compound	space group	case	functional	remark	result	measured
yttrium zirconium silicide Y4ZrSi3	P-31m, No. 162	(10-10) slab	DFT-r2SCAN	-	surface energy 1.37 J m-2	-
mercury zinc selenide HgZn2Se3	Imm2, No. 44	temperature: 300, bands: hse06, carriers: holes, doping: 19	AMSET (r2SCAN's bands fitted to HSE06's, with spin-orbit coupling)	-	AMSET thermopower at room temperature for 10¹⁹ cm⁻³ hole doping 247 μV/K; p-type PF_max (AMSET, 300 K) 15.1 μW/(cm K²); p-type PF_max (AMSET, best axis, 300 K) 18.7 μW/(cm K²); p-type power factor anisotropy at room temperature (AMSET, best-axis peak over worst-axis value at the same doping) 1.4; figure of merit zT at room temperature and optimal hole doping, using an assumed value of κ_l 0.27	-
orthorhombic lanthanum lutetium oxide	-	-	DFT-HSE06	-	computed smallest direct gap 6.37 eV; bandgap calculated with spin–orbit coupling (SOC) 6.33 eV	optical gap = 5.6 eV (perovskite)
barium calcium zirconium oxide BaCaZr2O6	Imm2, No. 44	-	r2SCAN with the gap of HSE06, with independent particles	-	extinction coefficient κ of the film at a wavelength of 365 nm 0.00; n_film(365 nm) 2.13	-
Y2B4C	Pbam, No. 55	-	Meep, on r2SCAN	-	ER of the wire-grid polarizer (WGP) at 365 nm 20.6 dB; WGP transmission T (λ = 365 nm) 66 %	-
sodium lead bromide Na2PbBr4	Cmmm, No. 65	-	HSEsol	-	static ε_r 9.7	-
Sr3Ga4 intermetallic	Immm, No. 71	-	DFT-r2SCAN	-	formation energy -0.53 eV atom⁻¹	-
Ta2Si (ditantalum silicide)	Pnma, No. 62	-	r2SCAN+rVV10	-	mass density 13.39 g/cc; E_compound − E_competing phases 30 meV/atom; cohesive energy 7.76 eV atom⁻¹; Fermi-level density of states 0.31 per eV per atom	Ta2Si (tetragonal, I4/mcm): density = 13.54 g/cm³ (X-ray density)
scandium bismuth telluride Sc2BiTe	Pbcm, No. 57	-	DFT-r2SCAN	-	signed spin polarisation of the current (majority +, minority −) 0.00 %; lowest Drude plasma frequency in any crystal direction 2.40 eV; maximum plasma frequency over all directions 3.64 eV; ρ × λ 25.0 10⁻¹⁶ Ω m²; best-axis resistivity scaling figure of merit ρ_0 × λ 15.9 10⁻¹⁶ Ω m²; resistivity scaling figure of merit ρ_0 × λ (worst axis) 37.2 10⁻¹⁶ Ω m²	-
ordered InSb0.25P0.75	P-43m, No. 215	-	r2SCAN+rVV10	-	lattice thermal conductivity along the a axis at room temperature from the Boltzmann transport equation with r2SCAN 18.62 W/(m·K); BTE-calculated b-direction phonon thermal conductivity κ_ph at room temperature in r2SCAN 18.62 W/(m·K); lattice thermal conductivity κ_L in the c direction at room temperature from the phonon BTE with the r2SCAN functional 18.62 W/(m·K); phonon mean-free-path at a normalised accumulated thermal conductivity of 0.5 at room temperature (Peierls–Boltzmann equation, r²SCAN) 275.1 nm; average lattice thermal conductivity κ_L at room temperature without isotope scattering (Boltzmann transport equation, r2SCAN) 18.70 W/(m·K); four-phonon scattering fraction for heat-carrying modes at room temperature from the Boltzmann transport equation with r2SCAN 18.1 %	-
ScInTe3	R3m	-	DFT-HSE06	-	computed band-gap energy 1.22 eV	-
HfTi6Sn4 intermetallic	P-6m2, No. 187	-	DFT-r2SCAN	-	volume 20.3 Å^3/atom	-
ZrSeS	P3m1	temperature: 300	Boltzmann equation in PET-MAD, on a structure that the potential relaxed and DFT didn't	-	MLIP-BTE ⟨κ_lat⟩ at room temperature 7.25 W/(m·K); κ_L along the highest-κ_L direction (BTE, MLIP, 300 K) 10.44 W/(m·K); MLIP-BTE phonon thermal conductivity at room temperature, minimised over all directions 0.89 W/(m·K); κ_ph anisotropy ratio (max/min, 300 K, MLFF + BTE) 11.70; average lattice thermal conductivity without isotope scattering at room temperature from the Boltzmann transport equation with a machine-learned interatomic potential 7.37 W/(m·K); average phonon linewidth-to-frequency ratio at room temperature from the Boltzmann transport equation with a machine-learned interatomic potential 3.32 %	-
Zr4NbN4	I4/m	-	isotropic Eliashberg theory in r2SCAN	-	isotropic Eliashberg T_c 1.9 K	-
niobium silicide Nb2Si	I4/mcm, No. 140	-	DFT-r2SCAN	-	mass density 7.26 g/cc; E_compound − E_competing phases 25 meV/atom; cohesive energy 6.47 eV atom⁻¹; Fermi-level density of states 0.60 per eV per atom	-
magnesium hafnium nitride MgHf3N4	Pm-3m, No. 221	-	DFT-r2SCAN	-	formation energy -1.86 eV atom⁻¹	-
cesium samarium selenide CsSmSe4	P4/nbm, No. 125	-	r2SCAN+rVV10	-	shear modulus μ 21 GPa; Young modulus 54 GPa	-
holmium gallium oxide HoGaO3	Pnma, No. 62	-	DFT-HSE06	4f levels left out	computed smallest direct gap 5.81 eV	-
Pr2RuIrSi2	P-4m2	-	DFT-r2SCAN	-	volume 20.8 Å^3/atom	-
barium zirconium nitride BaZrN2	P4/nmm, No. 129	wavelength: 589	HSE06 with independent particles, at long wavelengths	-	HSE06 independent-particle refractive index in the long-wavelength limit 2.46; static birefringence Δn (HSE06, IPA) 0.141	-
La3CuCl3	Pm-3m	-	r2SCAN+rVV10	-	magnetization M 0.00 μ_B/atom	-
Nd3Mg3AgCd2 intermetallic	P-62m, No. 189	-	DFT-r2SCAN	-	volume 26.2 Å^3/atom	-
CaAu5Cd intermetallic	I-4m2, No. 119	-	DFT-r2SCAN	-	volume 19.9 Å^3/atom	-
VSbO5	Cc	-	DFT-r2SCAN	-	computed smallest direct gap 2.53 eV	-